We ran binary-encounter-Bethe (BEB) theory on G0W0 levels//ωB97X-D3(BJ) on gaseous Co(PF3)3 (name: tris(trifluorophosphine)cobalt) (remark: not checked against measurements) and found that its σ_max (total electron-impact ionization) is 21.9 Å² and its electron energy at which the ionization cross section peaks is 112 eV.
We ran r2SCAN on Ce on Zr's site in ZrO2 [P42/nmc] (remark: this charge state isn't settled) and found that its nearest-neighbour Ce–O distance, charge state +2 is 2.19 angstrom and its off-centre displacement of the Ce atom at charge +2 is 0.04 angstrom.
We ran r2SCAN+rVV10//rev-vdW-DF2 on the reaction Ru(chd)(CO)3* → Ru(cyclo[CH2CHCHCHCHCH])(CO)3* + H* on Ru(10-15) precovered with 11.8 H per nm² (1.69 nm² cell, chd: 1,3-cyclohexadiene) (remark: the same calculation in rev-vdW-DF2 missed its lab check on clean surfaces' barriers; an adsorbed state may be short-lived) and found that its Ea from the adsorbed reactant is 0.66 eV.
When an oxygen divacancy in ordered Hf0.5Zr0.5O2 [Pc, no. 7] (on the O site with 2 Hf + 2 Zr neighbours at a mean 2.19 Å and the O site with 2 Hf + 2 Zr neighbours at a mean 2.19 Å, net spin 0 μB at charge 0 and 1 μB at charge -1, in a metastable form at charge 0) is calculated with r2SCAN (remark: one charge is never the lowest (negative U); this method missed its lab check), the acceptor ionization energy (-/0) is 4.10 eV and the (-/0) CTL below the CBM is 0.36 eV.
When Al-terminated NiAl(100) with one Ni atom 1.4 Å below the surface replaced by Mg is calculated with rev-vdW-DF2, the Mg z-coordinate relative to the top atoms of the clean slab (positive towards vacuum) is -0.89 angstrom, the Mg displacement from the ideal lattice site is 0.47 angstrom, the distance between Mg and the closest Al atom is 2.72 angstrom, the distance between Mg and the closest Ni atom is 2.78 angstrom, the net charge on magnesium (Bader partitioning) is 1.45 e and the maximal displacement magnitude among host atoms is 0.51 angstrom.
When a pair made of an O-site vacancy and a S-for-O substitution in baddeleyite-type HfO2 (on the O site with 3 Hf neighbours at a mean 2.08 Å and the O site with 3 Hf neighbours at a mean 2.08 Å, net spin 1 μB at charge +3 and 0 μB at charge +2, in a metastable form at charge +3) is calculated with HISS (remark: it has rearranged away from the named sites; one charge is never the lowest (negative U); the host also self-traps holes; such values missed their lab check), the E_opt (vertical), hole photoionization to the valence band from charge +3 is 2.51 eV.
When the elementary step Al(C2H5)2(Cp)* -> Al(C2H5)(Cp)* + C2H5* on the Al/Co-terminated CoAl(110) slab is calculated with RPBE//rev-vdW-DF2 (remark: an adsorbate's ring lies on the surface, and has nearly left its metal; the program warned about an electronic state), the Ea from the adsorbed reactant is 0.02 eV.
When gaseous MoCl5(py) (name: pentachloro(pyridine)molybdenum) is calculated with G0W0@ωB97X-D3(BJ)//ωB97X-D3(BJ) (remark: not checked against measurements), the binding energy of occupied level 25 counted down from the HOMO, degenerate levels counted once is 18.8 eV, the binding energy of occupied level 26 counted down from the HOMO, degenerate levels counted once is 21.6 eV, the binding energy of occupied level 27 counted down from the HOMO, degenerate levels counted once is 24.0 eV, the binding energy of occupied level 28 counted down from the HOMO, degenerate levels counted once is 24.5 eV, the binding energy of occupied level 29 counted down from the HOMO, degenerate levels counted once is 24.8 eV and the binding energy of occupied level 30 counted down from the HOMO, degenerate levels counted once is 24.9 eV.
We ran r2SCAN+rVV10 on wurtzite-structure AlN containing 16.7 at.% magnesium and 16.7 at.% hafnium relative to total cations ((0001) film at -2% biaxial strain, one quasi-random Al32Mg8Hf8N48 cell, lowest unconstrained path found for polarization reversal in 48 formula units) (remark: not checked against measurements) and found that its activation barrier for ferroelectric switching is 69.3 meV per formula unit.
When interfacial Zn at coincident Mo(110)/Ti(0001) (most stable site, one solute atom per 1.05 nm², matched at 15:14 surface cells, rotated by 0.4°, Ti strained by 1.4% and -0.6%) is calculated with r2SCAN (remark: an idealized interface, with no sites tried inside the Ti; the partner has distorted), the shortest Zn–Ti interatomic distance involving the solute is 2.63 angstrom, the shortest Zn–Mo interatomic distance involving the solute is 2.69 angstrom, the Hirshfeld magnetic moment of the Zn solute is 0.01 μ_B and the Voronoi cell volume of the Zn solute is 16.0 Å³.
When a pair made of a Hf-for-Si substitution and a Ge-for-Si substitution in β-Si3N4 [P6_3/m, no. 176] (charge -1, spin 1/2, about C1 symmetry, nucleus: Si with 4 N at 1.68 to 1.78 Å, 2.89 Å from the atom with the most spin, the higher in isotropic coupling's size of 2 such) is calculated with PBEsol on HSE06 geometries (remark: this charge is never the stable one; the isotropic part lacks core polarization), the isotropic HFCC of ²⁹Si is -4.43 MHz and the anisotropic ²⁹Si hyperfine constant b (A∥ = a + 2b) is -7.16 MHz.
When a N-for-O substitution in C-type Y2O3 (net spin 1 μB at charge 0 and 0 μB at charge -1) is calculated with HSE06 (remark: the host also self-traps holes; such barriers missed their lab check, and real ones can be far lower), the Eb,p (classical, CC diagram, q = -1 before capture) is 0.50 eV and the hole capture barrier from Marcus theory (initial charge state -1) is 0.42 eV.
We ran ωB97M-V//PBE0-D3(BJ) on the gas-phase reaction LaCp2(iPr) → LaCp2 + iPr (remark: not checked against measurements) and found that its reaction Gibbs energy, ΔrG, at T = 700 K and p = 1 bar is 96 kJ mol⁻¹.
We ran r2SCAN on an O atom (bonded to 1 Ga and 2 Zn; 4.00 Å from the defect) at interstitial H (charge -1; as a hydroxyl; nearest metals Zn at 2.4 Å, Zn at 2.4 Å, Zn at 2.5 Å, Zn at 2.6 Å and Ga at 2.7 Å) in gallium zinc oxide (amorphous, 1 Ga per 1 Zn) (remark: such values missed their lab check; a learned potential made the glass; metals trap two of the electrons; includes a lasting rearrangement of the glass) and found that its ¹⁷O QCC (C_Q) is 4.77 MHz and its EFG asymmetry parameter η is 0.37.
We ran r2SCAN ΔSCF on r2SCAN+rVV10 geometries on a surface In atom (bonded to 5 O, and to Cl of the adsorbate; 0.9 Å below the adsorbate-free surface's top heavy atom; one of 2 alike) beside reacted Cl2 (split into Cl (on O) and Cl (on In)) on pristine bixbyite-type In2O3(111) (coverage 0.56 per nm²) (remark: its lab check passed, but had no case like this; its calibration, in a metal, may not carry over; other products may be lower) and found that its In 3d5/2 BE (vs. E_vac of the adsorbate-free surface, one-point calibration to experiment) is 449.60 eV.
We ran HSE06-D3//r2SCAN+rVV10 on SiHCl3 adsorbed on 4H-SiC(0001) with monolayer H termination of the top Si atoms (coverage 1.02 per nm², intact) (remark: not checked against measurements) and found that its adsorption energy (negative if bound) is -0.42 eV.
When a free-standing rutile (P42/mnm) GeO2(101) slab with 6 cation layers (2×1 cell, with 2 × (O replaced by NH) on each face per 46 Å² cell) is calculated with LDA on r2SCAN+rVV10 geometries (remark: not checked against measurements; sensitive to the arrangement of H), the size of the vacuum-level shift from one face to the other is 0.00 eV.
When initially bare W(110), after adsorbing 1.2 I per nm² (0.85 nm² cell) is calculated with r2SCAN+rVV10, the average Bader charge on added I atoms coordinated to 3 W is -0.41 e and the mean I-W bond length for added I bonded to 3 W is 2.848 angstrom.
We ran transition-state theory on rev-vdW-DF2//r2SCAN+rVV10 on the reaction O-W(NtBu)2(NMe2)* + H2O + H2O → O-W(NtBu)2(OH)* + HNMe2 + H2O (co-reactant's ligand exchange; following O-H* + W(NtBu)2(NMe2)2 → O-W(NtBu)2(NMe2)* + HNMe2; the grafted W is bonded to one O of the surface) on SiO2(101) (α-cristobalite, 4.9 single silanols/nm²) (1.63 nm² cell) (remark: r2SCAN+rVV10 missed its lab check on barriers; the products lie above the transition state) and found that its log10 of the rate constant (s⁻¹) for reaction from the adsorbed state at 100 °C is 6.9, its log10 of the rate constant (s⁻¹) for reaction from the adsorbed state at 200 °C is 7.4, its log10 of the rate constant (s⁻¹) for reaction from the adsorbed state at 300 °C is 7.7 and its log10 of the rate constant (s⁻¹) for reaction from the adsorbed state at 400 °C is 7.9.
We ran r2SCAN on r2SCAN+rVV10 geometries on an I atom (bonded to Hf) of intact adsorbed HfI4 on clean anatase-TiO2(101) slab (coverage 0.86 per nm²) and found that its ground-state Bader charge of I is -0.53 e, its Bader charge on I in the core-hole state, including the charge of the hole is 0.11 e and its core-hole-induced increase in the adsorbate's Bader electron count (overestimates CT) is 0.31.
We ran r2SCAN on AuSn [P6_3/mmc, no. 194] (NiAs-type structure, in shear on (0001) along [1-100], other stresses relaxed) and found that its true stress in shear at 14% strain is 2.65 GPa and its true stress in shear at 17.5% strain is 2.10 GPa.
When Al(CH3)I2 + HI → AlI3 + CH4 (gas-phase protonolysis) is calculated with ωB97X-D3(BJ), the r(Al–C) of the reacting bond in the first reactant is 1.93 angstrom, the MBO of the reacting Al–C bond in reactant 1 is 1.14, the Hirshfeld charge q_Al in reactant 1 is 0.44 e, the H–I bond length (reacting bond, second reactant) is 1.61 angstrom and the MBO(H–I) for the reacting bond in the second reactant is 0.99.
When the vapor-phase conversion of Nb(CH3O)5 and CH3 into Nb(CH3O)4(HCHO) and CH4 by an abstraction mechanism is calculated with ωB97X-D3(BJ), the molar reaction entropy ΔrS at T = 298 K and p = 1 bar is 0.4 J/(mol K) and the zero-point energy correction to the reaction enthalpy is 1.0 kJ mol⁻¹.
We ran DD-PBE0 on O vacancy in amorphous In–Ga–Zn–O with a cation ratio In:Ga:Zn of 3:2:1 (Fermi level at the conduction band minimum, against ½O2) (remark: a learned potential made the glass; not checked against measurements) and found that its standard deviation among samples of the formation energy at the energetically most favorable site, charge +2 is 0.27 eV.
We ran PBEsol ΔSCF on r2SCAN+rVV10 geometries on a W atom (in F5W; bonded to 5 F, and to Pt of the surface) of the adsorbed product of the step WF6 → WF5* + F* on pristine Pt(111) (coverage 0.94 per nm²) (remark: its lab check passed, but had no case like this; the program warned about the relaxation's electronic state; its calibration, in a metal, may not carry over; the product may have lower forms; less sure for a transition metal in a compound) and found that its W 4f7/2 core-level binding energy (CLBE, Fermi-level reference, aligned to one measured peak) is 34.38 eV.
We ran rev-vdW-DF2 on the surface step Ir(acac)3* → Ir(acac)2* + acac* on a slab of Ir(111) carrying 3.7 preadsorbed CH3 per nm² (1.61 nm² cell, acac: acetylacetonate) (remark: DFT didn't follow the whole path) and found that its length of the breaking Ir-O bond in the transition state is 2.08 angstrom, its magnitude of the imaginary vibrational wavenumber at the saddle point, slab kept rigid is 106 cm-1, its transition-state net Bader charge of the adsorbate is -0.54 e and its ZPE correction to Ea,fwd is -0.01 eV.
We ran binary-encounter-Bethe (BEB) theory on Hartree-Fock orbitals with an ωB97M-V threshold on gaseous ScH (name: scandium monohydride) (remark: not checked against measurements; its ionization threshold is unsure; a ground state's spin is unsure; spin-contaminated) and found that its ionization rate constant Kiz for Maxwellian electrons at Te = 2 eV is 2e-15 m³/s.
When a pair made of a Sr-for-La substitution and a N-for-O substitution in hexagonal La2O3 [P-3m1, no. 164] (charge +3, spin 1/2, on the O site with 4 La at a mean 2.39 Å, about C1 symmetry, nucleus: Sr with 7 O at 2.42 to 2.86 Å and 1 N at 2.66 Å, part of the defect, 2.66 Å from the atom with the most spin) is calculated with r2SCAN on HSE06 geometries, the spin density integrated over the atom's Voronoi cell is 0.000 electrons.
When gaseous InF3(NHMe2) (name: (dimethylamine)trifluoroindium) is calculated with G0W0@ωB97X-D3(BJ)//ωB97X-D3(BJ) (remark: not checked against measurements), the binding energy of occupied level 2 counted down from the HOMO, degenerate levels counted once is 13.0 eV, the binding energy of occupied level 3 counted down from the HOMO, degenerate levels counted once is 13.3 eV, the binding energy of occupied level 4 counted down from the HOMO, degenerate levels counted once is 13.7 eV, the binding energy of occupied level 5 counted down from the HOMO, degenerate levels counted once is 14.0 eV, the binding energy of occupied level 6 counted down from the HOMO, degenerate levels counted once is 14.9 eV and the binding energy of occupied level 7 counted down from the HOMO, degenerate levels counted once is 15.5 eV.
We ran DD-RSH-CAM on Au on Ca's site in CaF2 [Fm-3m] (remark: spin-orbit coupling matters here, and is left out; less sure for a partly filled d or f shell; the carriers may be the host's own; a charge may not be stable; the host's gap may be too wide; this method missed its lab check) and found that its (2+/3+) CTL above the VBM is 2.69 eV, its (2+/3+) CTL below the CBM is 10.65 eV, its (+/2+) CTL above the VBM is 3.10 eV and its (+/2+) CTL below the CBM is 10.24 eV.
When an In atom (bonded to 5 O and 1 H; to 6 O without the defect; 2.14 Å from the defect) at an O vacancy holding one H (charge +1; as H on metal; the missing O was bonded to 3 In; nearest metals In at 1.9 Å, In at 2.0 Å, In at 2.1 Å, In at 3.6 Å and In at 3.7 Å) in indium zinc oxide (amorphous, 5 In per 1 Zn) is calculated with HSE06 on r2SCAN geometries (remark: such values missed their lab check, which had only other elements; a learned potential made the glass), the ¹¹⁵In nuclear quadrupole coupling constant (C_Q) is 243 MHz.
When an In atom (bonded to 6 O; 3.90 Å from the defect) at an O vacancy (charge +2; the missing O was bonded to 3 Ga; nearest metals Ga at 2.2 Å, Ga at 2.5 Å, Ga at 2.6 Å, Ga at 2.8 Å and Ga at 3.1 Å) in indium gallium oxide (amorphous, 2 In per 1 Ga) is calculated with LAK on r2SCAN geometries (remark: such values missed their lab check, which had only other elements; a learned potential made the glass; the structure isn't a minimum in HSE06; the sign means little, as η is near 1), the ¹¹⁵In nuclear quadrupole coupling constant (C_Q) is -183 MHz.